Task: estimate the DFT-LDA result for WAu (Cmme).
Answer: enthalpy of formation 0.22 eV atom⁻¹

Q: What does r2SCAN meta-GGA give for ordered Cd0.25Mg0.75O (R3m)?
A: The enthalpy of formation is -2.38 eV atom⁻¹.